Calculated properties

[HSE06 hybrid DFT] chalcopyrite silver aluminium telluride: calculated electronic band gap = 2.1 eV; vs measured: band gap 2.2 eV (chalcopyrite)
[HSE06+D3] monoclinic Pt2SnO6 (C2/m), +1.5% shear strain between [001] and [010]: calculated electronic band gap = 3.3 eV
[DFT (PBEsol)] tetragonal SnAuCo2 (P4/mmm), +2% biaxial strain in the (100) plane: calculated electronic band gap = 0.0 eV
[GW (G0W0@HSE06)] monoclinic C2H4N4 (P2_1/c), at 1 GPa: calculated electronic band gap = 8.0 eV
[DD-RSH-CAM] tetragonal CdTe (cadmium telluride) (P4_2/mnm): calculated electronic band gap = 1.7 eV; vs measured: CdTe (zinc blende, F-43m): band gap 1.5 eV
[PBEsol+U] Pb2ZrTiO6 (P4/mmm): calculated electronic band gap = 2.0 eV
[HSE06 hybrid DFT] Pd3Cu2In2 (R-3m), -1% biaxial strain in the (0001) plane: calculated electronic band gap = 0.0 eV
[TASK] tetragonal MnTe (manganese(II) telluride) (P4_2/mnm) (remark: not the ground state): calculated electronic band gap = 1.4 eV; vs measured: MnTe (hexagonal, P63/mmc): optical gap 1.25 eV (300 K, optical absorption and reflection)
[DFT (PBEsol)] hexagonal LiBC (lithium borocarbide) (P6_3/mmc): calculated electronic band gap = 0.8 eV
[DFT (PBEsol)] Pt5AlGe (P4/mmm): calculated electronic band gap = 0.0 eV
[HSE06 hybrid DFT] orthorhombic GaPd6Zr (Amm2), +0.5% biaxial strain in the (001) plane: calculated electronic band gap = 0.0 eV
[HSE06+D3(BJ)] monoclinic AsS (arsenic monosulfide) (C2/c), at 4.5 GPa: calculated electronic band gap = 1.5 eV; vs measured: AsS (realgar, P21/c) at ambient pressure: optical gap 2.4 eV (photoconductivity)
[r2SCAN+rVV10] Lu3ScGe4 (Cm), +2% biaxial strain in the (010) plane: calculated electronic band gap = 0.0 eV
[HSE06+D3(BJ)] monoclinic ReMo4S9Te (Cm), -1.6% biaxial strain in the (001) plane: calculated electronic band gap = 0.0 eV
[vdW-DF2] orthorhombic Ga2BaSe4 (Cccm), +2.25% biaxial strain in the (010) plane: calculated electronic band gap = 1.5 eV
[mBEEF] hexagonal MnMg6As2 (P-62c) (remark: not the ground state): calculated electronic band gap = 0.0 eV
[PBEsol+DMFT] Co6IrPt (P4/mmm): calculated electronic band gap = 0.0 eV
[HSE06 hybrid DFT] tetragonal Y2BaS2 (I4/mmm): calculated electronic band gap = 0.0 eV
[DFT (PBEsol)] monoclinic CuInO (P2_1/m), at 3 GPa: calculated electronic band gap = 0.0 eV
[r2SCAN meta-GGA] Sn5S2Se2Te (R3m), -0.8% biaxial strain in the (10-10) plane (remark: doubtful: the cells may differ in a second way, such as a distortion that only some of them made, so their differences needn't come from the stated change): calculated electronic band gap = 0.2 eV
[PBEsol+SOC] VAsSiO (Pmma): calculated electronic band gap = 0.0 eV
[HSE06 hybrid DFT] tetragonal GeIn2Te4 (I-4): calculated electronic band gap = 1.1 eV
[HSE03] trigonal LaBaNaBr6 (P3): calculated electronic band gap = 4.9 eV
[DFT-LDA] trigonal HgB2C8N8 (P-3m1): calculated electronic band gap = 4.6 eV